crystal, space group, system, method, remark, result
pentatitanium trisilicide, No. 193, "dissolved Zn, chemical potentials bounded by the elemental phases or spontaneous vacancy formation, competing compounds not considered", PBEsol on r2SCAN geometries, the same calculation in r2SCAN missed its lab check, "activation energy for Ti-vacancy-mediated diffusion at equilibrium under Ti-rich conditions, referenced to the most stable site 7.33 eV; equilibrium Ea for Ti-vacancy-assisted diffusion from the ground-state site, Si-rich 3.97 eV"
titanium disilicide, No. 70, "dissolved Hf, chemical potentials bounded by the elemental phases or spontaneous vacancy formation, competing compounds not considered", PBEsol on r2SCAN geometries, the same calculation in r2SCAN missed its lab check; this route is in doubt, "activation energy for Ti-vacancy-mediated diffusion at equilibrium under Ti-rich conditions, referenced to the most stable site 8.08 eV; equilibrium Ea for Ti-vacancy-assisted diffusion from the ground-state site, Si-rich 6.08 eV"
dititanium nitride, No. 136, "dissolved Ni, chemical potentials bounded by the elemental phases or spontaneous vacancy formation, competing compounds not considered", r2SCAN meta-GGA, this method missed its lab check, "activation energy for Ti-vacancy-mediated diffusion at equilibrium under Ti-rich conditions, referenced to the most stable site 6.51 eV; equilibrium Ea for Ti-vacancy-assisted diffusion from the ground-state site, N-rich 3.50 eV"